indium zinc oxide (amorphous, 1 In per 3 Zn), O atom (bonded to 2 In and 2 Zn; to 1 In and 3 Zn without the defect; 2.99 Å from the defect) at an O vacancy holding two H (charge +2; as one H on metal and a hydroxyl; the missing O was bonded to 4 Zn; nearest metals Zn at 1.9 Å, Zn at 1.9 Å, Zn at 2.1 Å, Zn at 3.2 Å and Zn at 3.4 Å) / r2SCAN (remark: such values missed their lab check; a learned potential made the glass; the sign means little, as η is near 1) / ¹⁷O quadrupole coupling constant (C_Q): -1.25 MHz / ηQ: 0.92
amorphous Ga-Zn oxide (Ga:Zn = 2:1), O atom (bonded to 2 Ga and 2 Zn; 3.86 Å from the defect) at an O vacancy holding one H (charge +1; as H on metal; the missing O was bonded to 2 Ga and 1 Zn; nearest metals Ga at 1.7 Å, Zn at 2.0 Å, Ga at 2.5 Å, Zn at 2.9 Å and Ga at 3.1 Å) / LAK on r2SCAN geometries (remark: such values missed their lab check; a learned potential made the glass; includes a lasting rearrangement of the glass) / ¹⁷O quadrupole coupling constant (C_Q): 2.74 MHz
gallium zinc oxide (amorphous, 5 Ga per 1 Zn), O atom (bonded to 3 Ga; 3.10 Å from the defect) at interstitial H (charge +1; as a hydroxyl; nearest metals Ga at 2.5 Å, Ga at 2.6 Å, Ga at 3.1 Å, Ga at 3.4 Å and Ga at 3.5 Å) / HSE06 on r2SCAN geometries (remark: such values missed their lab check; a learned potential made the glass) / ¹⁷O quadrupole coupling constant (C_Q): 6.72 MHz
amorphous In-Ga-Zn oxide (In:Ga:Zn = 1:3:2), O atom (bonded to 2 In and 1 Ga at 1.80 to 2.13 Å), defect-free, quenched sample 6 / HSE06 on r2SCAN geometries (remark: such values missed their lab check; a learned potential made the glass) / ¹⁷O quadrupole coupling constant (C_Q): 4.31 MHz